Calculated properties

reconstructed, unterminated β-Si₃N₄(0001) slab, one impact of a neutral 50 eV Ar atom, incident 55° off normal, on a line 0.82 Å from N 0.5 Å below the top and 1.53 Å from Si 1.9 Å below the top, slab at 0 K, depth measured down from the highest host atom, negative above it by r²SCAN molecular dynamics (remark: one trajectory, not a mean) -> instantaneous projectile kinetic energy (t = 0.8 fs) 50.03 eV, instantaneous projectile kinetic energy (t = 5 fs) 50.04 eV, instantaneous projectile kinetic energy (t = 9.2 fs) 50.03 eV, instantaneous projectile kinetic energy (t = 13.4 fs) 49.99 eV, instantaneous projectile kinetic energy (t = 17.6 fs) 49.91 eV, instantaneous projectile kinetic energy (t = 21.7 fs) 49.62 eV
bare amorphous InGaZnO₄, one impact of a neutral 15 eV Ar atom, at normal incidence, lateral offsets 0.86 Å from O (2.0 Å down from the top) and 1.02 Å from Zn (2.0 Å down from the top), surface at 0 K, at F_max on the projectile by r²SCAN molecular dynamics (remark: the total energy wasn't well conserved; one trajectory, not a mean; a learned potential made the glass) -> projectile KE 2.44 eV
hydroxylated monoclinic HfO₂(-111) with 2.3 terminal OH and 2.3 bridging OH per nm², one impact of a neutral 25 eV Ar atom, incident along the normal, aimed at a point 0.1 Å from the highest Hf atom, on a line that passes 1.78 Å from O 0.7 Å below the top and 0.10 Å from Hf 1.7 Å below the top, slab at 0 K, at the moment of the greatest force on the projectile by r²SCAN molecular dynamics (remark: the total energy wasn't well conserved; one trajectory, not a mean) -> projectile KE 1.22 eV
amorphous SiO2 with 1.4 free OH per nm², one impact of a neutral 25 eV Ne atom, incident along the normal, on a line that passes 0.34 Å from O 0.6 Å below the top and 1.46 Å from Si 1.2 Å below the top, slab at 0 K, depths below the host's highest atom, negative above it by r²SCAN molecular dynamics (remark: the total energy wasn't well conserved; one trajectory, not a mean; a learned potential made the glass) -> instantaneous projectile kinetic energy (t = 41.5 fs) 2.89 eV, instantaneous projectile kinetic energy (t = 53.5 fs) 2.99 eV, instantaneous projectile kinetic energy (t = 101.5 fs) 3.08 eV, instantaneous projectile kinetic energy (t = 152.5 fs) 2.19 eV, instantaneous projectile kinetic energy (t = 246.5 fs) 1.01 eV, instantaneous projectile kinetic energy (t = 324.9 fs) 1.04 eV
clean W(110) surface, one impact of a neutral 50 eV Ar atom, impact at 75° to the surface normal on a slab at 0 K, incoming line at perpendicular distances of 1.79 and 1.24 Å from two uppermost W atoms, depth positive below the highest host atom and negative above by r²SCAN molecular dynamics (remark: one trajectory, not a mean) -> instantaneous projectile kinetic energy (t = 25.9 fs) 49.85 eV, instantaneous projectile kinetic energy (t = 30.1 fs) 49.74 eV, instantaneous projectile kinetic energy (t = 64 fs) 46.72 eV, instantaneous projectile kinetic energy (t = 94 fs) 48.07 eV, instantaneous projectile kinetic energy (t = 127.9 fs) 49.25 eV, instantaneous projectile kinetic energy (t = 161.6 fs) 49.17 eV
clean Si(100)-p(2×2) with buckled dimers, one impact of a neutral 25 eV Ne atom, incidence: normal, impact parameters: 1.79 Å (first-layer Si) and 0.84 Å (Si, 1.4 Å deep), slab temperature: 0 K, depth origin: topmost host atom, positive downward by r²SCAN molecular dynamics (remark: one trajectory, not a mean) -> instantaneous projectile kinetic energy (t = 25.1 fs) 14.14 eV, instantaneous projectile kinetic energy (t = 28.5 fs) 12.82 eV, instantaneous projectile kinetic energy (t = 50.1 fs) 5.99 eV, instantaneous projectile kinetic energy (t = 87 fs) 1.67 eV, instantaneous projectile kinetic energy (t = 128.5 fs) 2.34 eV, instantaneous projectile kinetic energy (t = 167.9 fs) 2.82 eV
unsupported ML h-BN, one impact of a neutral 5 eV F atom, normal incidence, aimed 0.1 Å from the highest B atom, on a line passing 0.10 Å from an B at the top and 1.38 Å from an N at the top, slab at 0 K, depths below the host's highest atom, negative above it by r²SCAN molecular dynamics (remark: one trajectory, not a mean) -> instantaneous projectile kinetic energy (t = 1.2 fs) 5.42 eV, instantaneous projectile kinetic energy (t = 9.7 fs) 5.54 eV, instantaneous projectile kinetic energy (t = 18 fs) 5.60 eV, instantaneous projectile kinetic energy (t = 26.5 fs) 0.85 eV, instantaneous projectile kinetic energy (t = 32.4 fs) 0.51 eV, instantaneous projectile kinetic energy (t = 54.7 fs) 0.96 eV
(2×1)-reconstructed Si₀.₅Ge₀.₅(100) surface with every dimer atom capped by a single Cl, one impact of a neutral 50 eV Ar atom, 75° from the surface normal, b = 1.85 Å from Cl (1.9 Å above the top) and b = 1.08 Å from Cl (2.0 Å above the top), T_slab = 0 K, depth below the uppermost host atom, negative above by r²SCAN molecular dynamics (remark: one trajectory, not a mean) -> instantaneous projectile kinetic energy (t = 25.9 fs) 50.12 eV, instantaneous projectile kinetic energy (t = 30.1 fs) 50.00 eV, instantaneous projectile kinetic energy (t = 68.2 fs) 46.46 eV, instantaneous projectile kinetic energy (t = 84.8 fs) 40.54 eV, instantaneous projectile kinetic energy (t = 104 fs) 43.12 eV, instantaneous projectile kinetic energy (t = 140.4 fs) 42.71 eV